formula & case & method & remark & result \\
\hline
free-standing Hf$_{0.5}$Zr$_{0.5}$O$_{2}$ slab (parent phase: polar orthorhombic Pca21, orientation: (011), cation layers: 8) & polar axis c, Hf and Zr in alternate planes, at +1.5% biaxial strain, with 1 × (OH⁻ added on the positive face and H⁺ added on the negative face) per 39 Å² cell & one-shot HSE06 on r²SCAN+rVV10 orbitals and geometries & not checked against measurements; rough, as the bare film leaves this phase & energy change from the bare film (per pair of charges put on the faces, taking up H2O, negative if favorable) -0.705 eV \\
a free-standing (011) film of 8 cation layers cut from polar orthorhombic (Pca21) ZrO2 & polar axis c, with 1 NH3 taken up on each face per 38 Å² cell & PBEsol on r²SCAN+rVV10 geometries & not checked against measurements; includes the effect of the field from its faces' net charge; it may have no barrier to the lower form; rough, as the bare film leaves this phase; only metastable & energy change from the bare film (per NH3 taken up, negative if favorable) -0.186 eV \\